DFT results

Calculations on As substituting for Se (next to 3 Cr and 1 Mn) in Mn2Cr3AlSe8 (R-3m) (1 in 16) with HSE yield a calculated max. energy gap near EF of 0.777 eV, a calculated energy separation between the highest filled and lowest empty states of 0.000 eV, a cell spin magnetic moment of 37 μB and a largest atomic spin magnetic moment of 4.431 μB.
With vdW-DF3-opt2, we obtain for InAl3As3Sb (#6) a calculated max. energy gap near EF of 0.675 eV and a calculated energy separation between the highest filled and lowest empty states of 0.675 eV.
Calculations on Se substituting for Te (site 1 of 2) in W3S4Te2 (Cm) (1 in 6) with r2SCAN+D3(BJ) yield a calculated max. energy gap near EF of 0.964 eV and a calculated energy separation between the highest filled and lowest empty states of 0.964 eV.
With OFR2, we obtain for Ga7P6As (#146) a calculated max. energy gap near EF of 1.666 eV and a calculated energy separation between the highest filled and lowest empty states of 1.666 eV.
With HSE, we obtain for Si_Zn in ZnTe (#181) (x_Si = 3.7%) a calculated max. energy gap near EF of 0.756 eV and a calculated energy separation between the highest filled and lowest empty states of 0.756 eV. In the lab, undoped ZnTe (phase not stated) shows a band gap of 2.26 eV (300 K, direct; zincblende and wurtzite not distinguished).
Calculations on neutral Va_Sn in MgGa2SnO6 (#164) (calculated in a cell of 40 atoms) with DD-r2SCANH (remark: doubtful: the moment doesn't fit the electron count, so bands are partly filled on this k-mesh) yield a calculated max. energy gap near EF of 1.504 eV, a calculated energy separation between the highest filled and lowest empty states of 0.000 eV, a cell spin magnetic moment of 3.5 μB and a largest atomic spin magnetic moment of 0.507 μB.
Calculations on LiRuBi2O6 (#146) with HSE (remark: not the ground state) yield a calculated max. energy gap near EF of 1.486 eV, a calculated energy separation between the highest filled and lowest empty states of 1.486 eV and a largest atomic spin magnetic moment of 2.075 μB.
Calculations on Zr substituting for La in BaLaAlS4 (P21/m) (1 in 4) with HSE yield a calculated max. energy gap near EF of 1.702 eV, a calculated energy separation between the highest filled and lowest empty states of 0.828 eV, a cell spin magnetic moment of 1 μB and a largest atomic spin magnetic moment of 0.572 μB.
Calculations on BaBAsO5 (P3121) with optB88-vdW yield a calculated max. energy gap near EF of 3.958 eV and a calculated energy separation between the highest filled and lowest empty states of 3.958 eV.
Calculations on SrAl2S4 (Cccm) with r2SCAN+D3(BJ) yield a calculated max. energy gap near EF of 4.331 eV and a calculated energy separation between the highest filled and lowest empty states of 4.331 eV.
Calculations on Pb4SSe3 (#44) with HSE yield a calculated max. energy gap near EF of 0.641 eV and a calculated energy separation between the highest filled and lowest empty states of 0.641 eV.
With DSH, we obtain for V substituting for Cr in ScAgH4Cr2O10 (P-1) (1 in 6) (remark: doubtful) a calculated max. energy gap near EF of 2.845 eV.